{"compound": "monoclinic HfO2(010) between TiN(001) electrodes", "system": "F on O's site (2.1 Å into the monoclinic HfO2(010) from the electrode's outer plane; nearest its centre are F at 0.0 Å, Hf at 2.1 Å and Ti at 2.2 Å) in a stack", "method": "PBEsol on r²SCAN geometries", "remark": "atoms' shifts narrowly missed their lab check; one small model of the interface; the stack has a lower, rebuilt form; includes a wider rearrangement of the stack; atoms move off their sites", "initial-state O 1s BE with the defect minus that without it, for one atom 3.4 Å from the defect center [eV]": 0.19, "initial-state O 1s BE with the defect minus that without it, for one atom 3.5 Å from the defect center [eV]": -0.03, "initial-state Ti 2p BE with the defect minus that without it, for one atom 3.5 Å from the defect center [eV]": 0.02, "initial-state Ti 2p BE with the defect minus that without it, for one atom 3.6 Å from the defect center [eV]": -0.03}
{"compound": "non-crystalline HfO2 layer over a non-crystalline SiO2 underlayer", "system": "interstitial H (charge +1; 2.1 Å into the amorphous SiO2 from the interface; nearest its centre are H at 0.0 Å, O at 1.0 Å and Si at 2.3 Å) in a stack", "method": "PBEsol on HSE06 geometries", "remark": "atoms' shifts narrowly missed their lab check; one small model of the interface", "initial-state O 1s BE with the defect minus that without it, for one atom 3.0 Å from the defect center [eV]": 0.38, "initial-state O 1s BE with the defect minus that without it, for one atom 3.1 Å from the defect center [eV]": 0.36, "initial-state O 1s binding-energy shift caused by the defect (one atom 3.3 Å from the defect's centre, the 4th highest in value of 4 sorts there) [eV]": 0.32, "defect-induced ΔE_B(O 1s) (initial state, one atom 3.3 Å from the defect center, 3rd highest of 4 distinct values there) [eV]": 0.42, "defect-induced O 1s BE shift without final-state effects (one atom 3.3 Å from the defect center, 2nd highest signed value of the 4 site types there) [eV]": 0.51, "change in O 1s binding energy on introducing the defect (initial-state model, single-atom value, highest among 4 kinds of site 3.3 Å from the defect centre) [eV]": 0.61}
{"compound": "SiO2 on Si(001) under 1.5% biaxial tension", "system": "O dangling bond (backed by one Si) (charge -1; 5.5 Å into the amorphous SiO2 from the interface; nearest its centre are O at 0.0 Å, Si at 1.5 Å and O at 2.7 Å) in a stack", "method": "PBEsol on HSE06 geometries", "remark": "atoms' shifts narrowly missed their lab check; one small model of the interface", "initial-state O 1s BE with the defect minus that without it, for one atom 0.0 Å from the defect center [eV]": -3.97, "initial-state Si 2p BE with the defect minus that without it, for one atom 1.5 Å from the defect center [eV]": -2.46, "defect-induced ΔE_B(O 1s) (initial state, one atom 2.7 Å from the defect center, 3rd highest of 3 distinct values there) [eV]": -1.51, "defect-induced O 1s BE shift without final-state effects (one atom 2.7 Å from the defect center, 2nd highest signed value of the 3 site types there) [eV]": -1.43, "change in O 1s binding energy on introducing the defect (initial-state model, single-atom value, highest among 3 kinds of site 2.7 Å from the defect centre) [eV]": -1.35, "initial-state O 1s BE with the defect minus that without it, for one atom 2.9 Å from the defect center [eV]": -1.33}
{"compound": "non-crystalline SiO2 layer over a non-crystalline InGaZnO4 underlayer", "system": "O vacancy with added H (charge +3; 6.3 Å into the amorphous InGaZnO4 from the interface; nearest its centre are H at 0.0 Å, O at 1.0 Å and O at 1.6 Å) in a stack", "method": "PBEsol on HSE06 geometries", "remark": "atoms' shifts narrowly missed their lab check; one small model of the interface; includes a wider rearrangement of the stack; atoms move off their sites; the passivant doesn't stay bonded at the defect", "initial-state O 1s BE with the defect minus that without it, for one atom 1.0 Å from the defect center [eV]": 1.49, "initial-state O 1s BE with the defect minus that without it, for one atom 1.6 Å from the defect center [eV]": 0.84, "initial-state Ga 2p BE with the defect minus that without it, for one atom 2.3 Å from the defect center [eV]": 0.80, "initial-state Zn 2p BE with the defect minus that without it, for one atom 2.4 Å from the defect center [eV]": 1.09, "initial-state In 3d BE with the defect minus that without it, for one atom 2.5 Å from the defect center [eV]": 0.76, "initial-state O 1s BE with the defect minus that without it, for one atom 2.6 Å from the defect center [eV]": 0.91}
{"compound": "SiO2 on the polar planes of SiC (4H polytype)", "system": "Si dangling bond (backed by three O) (charge 0; spin moment 1 μB; 4.6 Å into the amorphous SiO2 from the interface at the Si face (0001) of 4H-SiC; nearest its centre are Si at 0.0 Å, O at 1.6 Å and O at 1.6 Å) in a stack", "method": "PBEsol on HSE06 geometries", "remark": "atoms' shifts narrowly missed their lab check; one small model of the interface", "change in O 1s binding energy on introducing the defect (initial-state model, 2-atom average at 3.2 Å from the defect centre) [eV]": 0.01, "initial-state O 1s BE with the defect minus that without it, for one atom 3.4 Å from the defect center [eV]": 0.01, "initial-state O 1s BE with the defect minus that without it, for one atom 3.7 Å from the defect center [eV]": 0.00, "change in O 1s binding energy on introducing the defect (initial-state model, 2-atom average at 3.8 Å from the defect centre) [eV]": 0.01, "initial-state Si 2p BE with the defect minus that without it, for one atom 3.9 Å from the defect center [eV]": 0.00, "initial-state O 1s BE with the defect minus that without it, for one atom 3.9 Å from the defect center [eV]": 0.00}